Simulation summary

formula; symmetry; case; method; result
CsGaS3; Cc; temperature: 300; Boltzmann equation in PET-MAD, on a structure that the potential relaxed and DFT didn't; "BTE-calculated κ_latt in the direction of easiest heat flow at 300 K (ML interatomic potential) 0.61 W/m·K; MLIP-BTE average κ_lat at 300 K with no isotope scattering 0.39 W/m·K; 4ph share of the total scattering rate of heat-carrying phonons at 300 K (phonon BTE with an ML potential) 19 %"
orthorhombic HfO2; Pnma, orthorhombic; temperature: 300; PET-OMAD; "BTE-calculated κ_latt in the direction of easiest heat flow at 300 K (ML interatomic potential) 16.86 W/m·K; smallest eigenvalue of κ_lat (ML potential, phonon BTE, T = 300 K) 10.1 W/m·K; κ_L anisotropy (max/min) at 300 K from the phonon BTE with an ML potential 1.67; MLIP-BTE average κ_lat at 300 K with no isotope scattering 13.97 W/m·K; phonon ⟨Γ/ω⟩ at 300 K (MLIP, BTE) 1.7 %; phonon mean free path at 50% cumulative lattice thermal conductivity at 300 K (BTE, machine-learning potential) 44.7 nm"